First-principles data

LAK on r2SCAN geometries gives a Ga atom (bonded to 4 O; 3.58 Å from the defect) at an O vacancy holding one H (charge +1; as H on metal; the missing O was bonded to 3 In and 1 Ga; nearest metals In at 2.2 Å, Ga at 2.3 Å, In at 2.3 Å, In at 2.7 Å and Ga at 3.6 Å) in non-crystalline InGaZnO4 (remark: such values missed their lab check; a learned potential made the glass) a ⁷¹Ga quadrupole coupling constant (C_Q) of -12.5 MHz. LAK on r2SCAN geometries gives a Ga atom (bonded to 6 O; 3.52 Å from the defect) at interstitial H (charge -1; as H on metal; nearest metals Ga at 1.6 Å, In at 2.5 Å, Ga at 3.0 Å, Ga at 3.2 Å and Ga at 3.5 Å) in In-Ga-O in the amorphous phase (In:Ga at. ratio 1:5) (remark: such values missed their lab check; a learned potential made the glass; usually not the lowest form at this charge) a ⁷¹Ga quadrupole coupling constant (C_Q) of -12.8 MHz.